First-principles data

crystal & space group & functional & result & observed \\
\hline
Au4Zn3Al5 & P-42m & r2SCAN & density 8.53 g/cm³; energy above competing phases 24 meV/atom; cohesive energy 3.36 eV/atom; states at Fermi level 0.35 per eV per atom & - \\
rutile germanium(IV) oxide & #136 & r2SCAN & density 6.17 g/cm³ & density = 6.239 g/cm³ (α, tetragonal, 293 K) \\